First-principles data

## Mo$_3$Ta$_3$Ge$_2$Si (P$\bar{6}$2m)
r2SCAN results
density: 11.87 g/cm³
mean distance to the nearest neighbour: 2.577 Å
lattice constant a: 6.994 Å
lattice constant c: 3.317 Å
mean distance from the Ta site to its 13 nearest neighbours: 2.917 Å

## PoGa$_2$Te$_4$ (I4/m)
r2SCAN results
density: 6.066 g/cm³
mean distance to the nearest neighbour: 2.716 Å
lattice constant a: 8.246 Å
lattice constant c: 6.915 Å
mean distance from the Te site to its 2 nearest neighbours: 2.651 Å

## In$_2$Cu$_4$CaBa (Pmm2)
r2SCAN results
density: 6.382 g/cm³
mean distance to the nearest neighbour: 2.688 Å
lattice constant a: 4.100 Å
lattice constant b: 5.508 Å
lattice constant c: 7.620 Å
mean distance from Ca to its 13 nearest neighbours: 3.324 Å

## ordered Ba$_{0.5}$Sr$_{0.5}$O$_4$ (C2)
r2SCAN results
density: 4.430 g/cm³
mean distance to the nearest neighbour: 1.593 Å
lattice constant a: 4.942 Å
lattice constant b: 8.181 Å
lattice constant c: 6.550 Å
β of the conventional cell: 92.35 °

## HfMgN$_2$ (I4$_1$/amd)
r2SCAN results
density: 8.589 g/cm³
mean distance to the nearest neighbour: 2.197 Å
lattice constant a: 4.418 Å
lattice constant c: 9.143 Å
mean distance from the Hf site to its 6 nearest neighbours: 2.205 Å

## GaAl4As4Bi (I-4m2)
r2SCAN results
density: 4.655 g/cm³
mean distance to the nearest neighbour: 2.496 Å
lattice constant a: 4.105 Å
lattice constant c: 29.05 Å
mean distance from the Bi site to its 4 nearest neighbours: 2.668 Å

## Ca4YScTe6 (C2/m)
r2SCAN results
density: 4.832 g/cm³
mean distance to the nearest neighbour: 3.069 Å
lattice constant a: 7.629 Å
lattice constant b: 13.29 Å
lattice constant c: 7.629 Å
β of the conventional cell: 109.7 °

## PtRuTi$_4$Si$_4$ (C2/m)
r2SCAN results
density: 6.727 g/cm³
mean distance to the nearest neighbour: 2.453 Å
lattice constant a: 6.378 Å
lattice constant b: 7.641 Å
lattice constant c: 6.392 Å
β of the conventional cell: 108.0 °